Computed values

monoclinic CeBr2Cl2 (space group P2/c) was studied in r²SCAN+rVV10, where its conduction-band density-of-states effective mass equals 43 m0, its effective density of states for electrons at T = 300 K equals 7.1e+21 per cm³, its gap to the next-higher conduction band equals 0.00 eV, its hole mass equals 4.4 m0, its hole DOS effective mass equals 7.8 m0 and its effective density of states in the valence band at 300 K equals 5.5e+20 per cm³.

triclinic C15H13N3O2S (space group P-1) was studied in r²SCAN+rVV10, where its conduction-band density-of-states effective mass equals 8.3 m0, its effective density of states for electrons at T = 300 K equals 6e+20 per cm³, its gap to the next-higher conduction band equals 0.22 eV, its hole mass equals 15 m0, its hole DOS effective mass equals 11 m0 and its effective density of states in the valence band at 300 K equals 8.9e+20 per cm³.

Within r²SCAN+rVV10, orthorhombic Cs3Cu2Cl7 (space group Ccce) is found to have a conduction-band density-of-states effective mass of 13 m0, an effective density of states for electrons at T = 300 K of 1.1e+21 per cm³, a separation between the lowest conduction band and the next one of the same spin of 0.00 eV, a hole mass of 1.4 m0, a hole DOS effective mass of 1.9 m0 and an effective density of states in the valence band at 300 K of 6.4e+19 per cm³.

orthorhombic Y3MnO7 (space group C2221) was studied in r²SCAN+U, where its conduction-band density-of-states effective mass equals 1.2 m0, its effective density of states for electrons at T = 300 K equals 3.3e+19 per cm³, its separation between the lowest conduction band and the next one of the same spin equals 0.23 eV, its energy separation to the opposite-spin conduction band minimum equals 1.42 eV, its hole mass equals 3.3 m0 and its hole DOS effective mass equals 3.4 m0.

monoclinic NiP2O6 (nickel metaphosphate) (space group C2/c) was studied in r²SCAN+U, where its conduction-band density-of-states effective mass equals 25 m0, its effective density of states for electrons at T = 300 K equals 3.1e+21 per cm³, its separation between the lowest conduction band and the next one of the same spin equals 0.00 eV, its hole mass equals 4.5 m0, its hole DOS effective mass equals 4.0 m0 and its effective density of states in the valence band at 300 K equals 2e+20 per cm³.

orthorhombic Ba2Si2Te5 (space group Pna21) was studied in r²SCAN+rVV10, where its conduction-band density-of-states effective mass equals 1.0 m0, its effective density of states for electrons at T = 300 K equals 2.6e+19 per cm³, its gap to the next-higher conduction band equals 0.00 eV, its hole mass equals 1.6 m0, its hole DOS effective mass equals 2.2 m0 and its effective density of states in the valence band at 300 K equals 8.1e+19 per cm³.

PtSe2Br6 (space group P-1) was studied in r²SCAN+rVV10, where its conduction-band density-of-states effective mass equals 1.4 m0, its effective density of states for electrons at T = 300 K equals 4.3e+19 per cm³, its gap to the next-higher conduction band equals 0.17 eV, its hole mass equals 1.6 m0, its hole DOS effective mass equals 5.2 m0 and its effective density of states in the valence band at 300 K equals 3e+20 per cm³.

Within r²SCAN+rVV10, triclinic C15H16AgN3O3S (space group P-1) is found to have a conduction-band density-of-states effective mass of 4.9 m0, an effective density of states for electrons at T = 300 K of 2.7e+20 per cm³, a gap to the next-higher conduction band of 0.01 eV, a hole mass of 6.0 m0, a hole DOS effective mass of 7.8 m0 and an effective density of states in the valence band at 300 K of 5.5e+20 per cm³.

tetragonal Cs4TlSbCl12 (space group I41/amd) was studied in r²SCAN+rVV10, where its conduction-band density-of-states effective mass equals 0.77 m0, its effective density of states for electrons at T = 300 K equals 1.7e+19 per cm³, its gap to the next-higher conduction band equals 0.39 eV, its hole mass equals 7.1 m0, its hole DOS effective mass equals 6.5 m0 and its effective density of states in the valence band at 300 K equals 4.2e+20 per cm³.

Ba2B10O17 (space group P-1) was studied in r²SCAN, where its conduction-band density-of-states effective mass equals 0.68 m0, its effective density of states for electrons at T = 300 K equals 1.4e+19 per cm³, its gap to the next-higher conduction band equals 0.08 eV, its hole mass equals 7.8 m0, its hole DOS effective mass equals 6.2 m0 and its effective density of states in the valence band at 300 K equals 3.9e+20 per cm³.

Within r²SCAN+rVV10, C11H14O4 (space group P21) is found to have a conduction-band density-of-states effective mass of 7.6 m0, an effective density of states for electrons at T = 300 K of 5.2e+20 per cm³, a gap to the next-higher conduction band of 0.00 eV, a hole mass of 5.7 m0, a hole DOS effective mass of 5.3 m0 and an effective density of states in the valence band at 300 K of 3.1e+20 per cm³.

triclinic CaMn2Si4O12 (space group P1) was studied in r²SCAN+U, where its conduction-band density-of-states effective mass equals 8.3 m0, its effective density of states for electrons at T = 300 K equals 6e+20 per cm³, its separation between the lowest conduction band and the next one of the same spin equals 0.15 eV, its hole mass equals 8.3 m0, its hole DOS effective mass equals 5.2 m0 and its effective density of states in the valence band at 300 K equals 3e+20 per cm³.

Within r²SCAN+rVV10, monoclinic C11H13BrO3 (space group C2) is found to have a conduction-band density-of-states effective mass of 4.8 m0, an effective density of states for electrons at T = 300 K of 2.7e+20 per cm³, a gap to the next-higher conduction band of 0.03 eV, a hole mass of 18 m0, a hole DOS effective mass of 9.2 m0 and an effective density of states in the valence band at 300 K of 7e+20 per cm³.

rhombohedral Li2CaZnF6 (space group R3) was studied in r²SCAN, where its conduction-band density-of-states effective mass equals 0.63 m0, its effective density of states for electrons at T = 300 K equals 1.3e+19 per cm³, its gap to the next-higher conduction band equals 2.89 eV, its hole mass equals 17 m0, its hole DOS effective mass equals 21 m0 and its effective density of states in the valence band at 300 K equals 2.4e+21 per cm³.

Within r²SCAN, monoclinic KAgBeF5 (space group C2/c) is found to have a conduction-band density-of-states effective mass of 9.5 m0, an effective density of states for electrons at T = 300 K of 7.3e+20 per cm³, a separation between the lowest conduction band and the next one of the same spin of 4.66 eV, a hole mass of 5.6 m0, a hole DOS effective mass of 5.0 m0 and an effective density of states in the valence band at 300 K of 2.8e+20 per cm³.

rhombohedral Na2SrMnCl6 (space group R3) was studied in r²SCAN+U+rVV10, where its conduction-band density-of-states effective mass equals 4.6 m0, its effective density of states for electrons at T = 300 K equals 2.5e+20 per cm³, its separation between the lowest conduction band and the next one of the same spin equals 0.01 eV, its energy separation to the opposite-spin conduction band minimum equals 0.06 eV, its hole mass equals 9.4 m0 and its hole DOS effective mass equals 11 m0.